Calculated properties

amorphous InGaZnO4 quenched at 270 K/ps, O atom (bonded to 2 In, 1 Ga and 1 Zn at 1.85 to 2.40 Å), defect-free quenched configuration #8; r2SCAN meta-GGA (remark: such values missed their lab check; a learned potential made the glass; the sign means little, as η is near 1); electric quadrupole coupling constant C_Q of the O-17 nucleus: -3.60 MHz; EFG asymmetry parameter η: 0.93